First-principles data

gas-phase dissociative ionization e⁻ + CoH(chd) → Co(chd)⁺ + H + 2 e⁻, chd: 1,3-cyclohexadiene by CCSD(T)//ωB97X-D3(BJ) (remark: not checked against measurements; spin-contaminated) → thermochemical threshold energy at 0 K 8.93 eV
Si(110) with H termination away from the reaction site, reaction SbH3(g) → SbH2* + H* (dissociative adsorption) at two top atoms that face each other across a trough (bare Si and bare Si), in-plane supercell area 1.25 nm² by rev-vdW-DF2//r²SCAN+rVV10 (remark: not checked against measurements) → reaction energy (from the separated reactants to the product) -2.66 eV
surface dissociation step CH₃N(CH)CH₂* + * → CH₃N(CH)CH* + H* on Al/Ru-terminated RuAl(110) by optB88-vdW//rev-vdW-DF2 (remark: not checked against measurements) → reaction energy (each species adsorbed separately) -0.26 eV
a-InGaZnO (In:Ga:Zn = 2:1:1), metal atom (of those within 4 Å) whose 1s level changes most at an O vacancy (charge +2) by r²SCAN ΔSCF (remark: not checked against measurements; a learned potential made the glass; some sites include a lasting rearrangement of the glass) → scatter (1σ) of the core-level In 3d binding-energy shift (over 17 sites where that is In) 0.37 eV
alpha-cristobalite SiO₂ (101) surface carrying 4.9 × 10¹⁴ single silanols/cm², gain peak (mostly the O-H stretch of hydrogen-bonded OH bonded to Si) in the infrared difference spectrum (after less before, reacting groups only, field normal to the surface, 20 cm-1 line width) of the step O-HfI3* + NH3 → O-HfI2(NH2)* + HI (earlier: HfI4 binds at O-H and loses I as HI), 1.6 nm² per periodic cell by r²SCAN+rVV10 (remark: such values missed their lab check in r2SCAN+rVV10; the product may have lower forms) → harmonic wavenumber 3145 cm-1
HfN in Fm-3m, free-standing 1.28 nm diameter [110] nanowire, 36 atoms per repeat, as Hf18N18, 300 K, current along the wire by DFT-r2SCAN (remark: not checked against measurements; magnetic here, unlike the bulk, perhaps spuriously; another spin state competes) → ballistic conductance (Fermi level shifted by -0.2 eV) 5.21 G₀, ballistic conductance (Fermi level shifted by -0.1 eV) 4.10 G₀, ballistic conductance (Fermi level shifted by +0.1 eV) 4.41 G₀, ballistic conductance (Fermi level shifted by +0.2 eV) 6.34 G₀
NH₂ on CO-precovered Ir(111) (7.8 CO/nm²), slab cell with a surface area of 1.03 nm² by rev-vdW-DF2 (remark: the layer rearranges into a higher form than its reference, and a lower one may exist) → net Bader charge on the adsorbate -0.19 e, work function change on adsorption -0.27 eV, highest harmonic wavenumber of the adsorbate 3407 cm-1
ordered ZnSe₀.₂₅S₀.₇₅ in P4̄3m, no. 215, Cr in an interstitial position, atomically ordered alloy by DFT-r2SCAN → distance from the Cr atom to its nearest neighbour, Se (charge +2) 2.63 Å, distance from the Cr atom to its nearest neighbour, S (charge 0) 2.33 Å
Si₀.₅Ge₀.₅(100) with Si–OH and Ge–H on every dimer, alternating sides along the dimer row, F atom (bonded to Si of the surface; F-surface Si 1.63 Å) of reacted SF6 (split into F4S (with no bond to the surface) and 2 × F (on Si)), areal coverage of 0.82 per square nanometer by HSE06 ΔSCF on r²SCAN+rVV10 geometries (remark: its lab check passed, but had no case like this; one random arrangement of the alloy; other products may be lower) → core-level F 1s binding energy (from the vacuum level of the adsorbate-free surface, calibrated to one measured line) 690.10 eV
InAl3P4 in P-43m, Ga on In's site, an ordered alloy, with the pure elements as reservoirs by r²SCAN with HSE06 band edges (remark: not checked against measurements) → formation energy with Fermi level in mid gap -0.35 eV, most stable charge with Fermi level in mid gap 0.00 e
TiI₄ adsorbate on TiN(111) capped with a saturated NH layer in place of the next N layer, coverage 1.08 × 10¹⁴ cm⁻², molecular state by r²SCAN+rVV10 (remark: not checked against measurements; an idealized termination) → adsorption energy (negative if bound) -1.42 eV
a-InGaZnO (In:Ga:Zn = 2:1:2), O atom (neighbours Zn at 1.86 Å (which has 4 O), Zn at 1.95 Å (4 O), In at 2.02 Å (5 O); 2.81 Å from the defect) at an O vacancy holding one H (charge -1; as H on metal; the missing O was bonded to 1 Ga and 3 Zn; nearest metals Zn at 1.7 Å, Ga at 2.1 Å, Zn at 2.5 Å, Zn at 2.8 Å and In at 2.8 Å) by DFT-r2SCAN (remark: such values missed their lab check; a learned potential made the glass; it may ionize in a larger cell; metals trap two of the electrons, and in HSE06 such forms are almost never as stable as charge +1; the sign means little, as η is near 1) → quadrupole coupling C_Q of ¹⁷O 3.43 MHz, field-gradient asymmetry η 0.92
reaction CH₂CHCH₂* → CH₂CHCH* + H* on Ni-terminated δ-Ni₂Si(100) (axes b < a < c) precovered with 11.5 Si per nm², slab cell with a surface area of 1.05 nm² by r²SCAN+rVV10//rev-vdW-DF2 (remark: the same calculation in rev-vdW-DF2 missed its lab check on clean surfaces' barriers; the barrier may be too high, as the path starts above the reactants' lowest state; the surface itself rearranges) → energy of the transition state less that on the clean surface, both relative to the gas 0.09 eV
a (111) superlattice of perovskite BaTiO3 and CaTiO3, 2 and 2 cation planes in turn, stress-free, space group R3 by DFT-PBEsol (remark: not checked against measurements) → theoretical band gap 2.49 eV
alpha-Al₂O₃, complex formed by O-site Cl and Al-site Ge, global-minimum configuration found for each charge state by DFT-r2SCAN (remark: not checked against measurements) → relaxation volume (charge 0) 22.1 Å³, slope of the formation energy with tensile biaxial strain in the (001) plane (charge 0) -636 meV/%, slope of the formation energy with tensile strain under uniaxial stress along [100] (charge 0, minimum over orientations) -248 meV/%, slope of the formation energy with tensile strain under uniaxial stress along [100] (charge 0, maximum over orientations) -193 meV/%
F-covered monoclinic ZrO₂(1̄11), 18.0 F atoms/nm², reaction Zr* + F* + CF3COOH(g) → Zr(CF3COO)* + HF(g) at a top Zr atom (originally bonded to 6 F; already out on the surface, 6.4 Å from its lattice site), rebuilt surface, 1.33 nm² simulation cell by HSE06-D3(BJ)//r²SCAN+rVV10 (remark: not checked against measurements; a state may be metastable; the surface has many rebuilt forms, and lower ones may exist; the surface is metastable, as it has a lower form) → reaction energy of the ligand's uptake -0.33 eV